Simulation summary

With HSE06 ΔSCF on r2SCAN+rVV10 geometries, we obtain for a C atom (in C8H25HfN4; bonded to 3 H and N; C-N 1.45 Å; one of 6 alike) of reacted Hf(NMe2)4 (turned into C8H25HfN4 (with H from the slab, on Hf and O)) on hydroxylated monoclinic HfO₂(001) surface (7.6 bridging OH/nm²) (areal coverage of 0.95 per square nanometer) (remark: not checked against measurements; other products may be lower) a core-level C 1s binding-energy shift (relative to C bonded to 3 H and N in gaseous Hf(NMe2)4, a mean over 8 such atoms) of 0.14 eV.

Calculations on a C atom (in C8H8O2Ru; bonded to H, 2 C and Ru; one of 4 alike) of the adsorbed product of the step Ru(chd)(CO)3 → Ru(chd)(CO)2* + CO (chd = 1,3-cyclohexadiene) on α-cristobalite SiO₂ (101) with silanol number αOH = 4.9 nm⁻² (single silanols) (areal coverage of 0.61 per square nanometer) with PBEsol ΔSCF on r2SCAN+rVV10 geometries (remark: not checked against measurements; the product may have lower forms) yield a core-level C 1s binding-energy shift (relative to C bonded to H, 2 C and Ru in gaseous Ru(chd)(CO)3, C-C 1.43 to 1.51 Å, C-Ru 2.22 Å) of -0.34 eV.